Formula, Symmetry, Case, Functional, Remark, Phononic thermal conductivity kph at 200 K [W/m·K], Phononic thermal conductivity kph at 400 K [W/m·K], Phononic thermal conductivity kph at 600 K [W/m·K]
4H-SiC, P63mc, "Zr on Si's site, 4H polytype, quasi-cubic (k) Si site, neutral, 1e20 defects/cm³, averaged over directions", r²SCAN + T-matrix and Boltzmann transport, this method missed its lab check, 259, 126, 87.1
cubic diamond (carbon), -, "Cl on a lattice site (Cl(C)), charge state -1, 2 unpaired electrons, free-carrier scattering neglected, defect concentration 1 × 10²⁰ cm⁻³", PBEsol (partly with r²SCAN force constants) + T-matrix and Boltzmann transport, "the same calculation in r2SCAN missed its lab check on dopants that give free carriers; leaves out scattering by the defect's spin or reorientation; from a small supercell, whose images affect the defect strongly; the force constants are rough", 1060, 433, 364
ZB gallium(III) arsenide, -, "Cu on the Ga site (Cu(Ga)), charge -2, defect conc. 1E20 cm-3, w/o free-carrier scattering", PBEsol (partly with r²SCAN force constants) + T-matrix and Boltzmann transport, the same calculation in r2SCAN missed its lab check on dopants that give free carriers; the defect's scattering is probably a little low; the change in the bonds probably reaches beyond the atoms calculated, 46.0, 22.4, 14.4
wurtzite aluminum nitride, P6_3mc, "Co on the Al site (Co(Al)), q = -1, S = 3/2, n_def = 1×10²⁰ cm⁻³, without phonon–carrier scattering, orientational average", PBEsol (partly with r²SCAN force constants) + T-matrix and Boltzmann transport, the same calculation in r2SCAN missed its lab check on dopants that give free carriers; the defect's scattering is probably a little low; leaves out scattering by the defect's spin or reorientation, 225, 115, 80.2
ZnInGaO4, R3m, "P on In's site, ordered model, charge +2, no free-carrier scattering, 1e20 defects/cm³, averaged over directions", PBEsol (partly with r²SCAN force constants) + T-matrix and Boltzmann transport, "the same calculation in r2SCAN missed its lab check on dopants that give free carriers; the defect's scattering is probably a little low; the real, disordered material conducts heat much less well", 30.1, 13.8, 9.01
corundum-type gallia, -, "H on the O site (H(O)), defects of charge +1 at 1×10²⁰ cm⁻³, no scattering by free electrons or holes, mean over crystal directions", HSE06 (partly with r²SCAN force constants) + T-matrix and Boltzmann transport, the same calculation in r2SCAN missed its lab check on dopants that give free carriers; the defect's scattering is probably a little low, 22.2, 10.1, 6.70